First-principles data

free-standing (001) slab of antipolar orthorhombic (Pbca) ZrO₂ with 6 cation layers, H₂O adsorbed on both surfaces at 5 per 53 Å² each, indexed to lattice parameters 10.1, 5.3 and 5.1 Å | PBEsol on r2SCAN+rVV10 geometries (remark: not checked against measurements; some molecules are loosely bound and turn easily; sensitive to the arrangement of H) | magnitude of the vacuum potential step across the slab: 1.01 eV
a free-standing (112) film of 8 cation layers cut from tetragonal (P42/nmc) HfO2, indexed on a 3.6 × 3.6 × 5.2 Å cell, with 1 NH3 taken up on each face per 36 Å² cell | r2SCAN on r2SCAN+rVV10 geometries (remark: not checked against measurements; it may have no barrier to the lower form; sensitive to the arrangement of H; only metastable) | magnitude of the vacuum potential step across the slab: 0.01 eV
isolated slab with 5 metal-atom layers built from bulk P21/c Hf₀.₅Zr₀.₅O₂ in the (111) orientation, alternating Hf and Zr planes, 3 NH₃ adsorbed per 49 Å² cell on each surface | r2SCAN on r2SCAN+rVV10 geometries (remark: not checked against measurements; sensitive to the arrangement of H) | magnitude of the vacuum potential step across the slab: 0.60 eV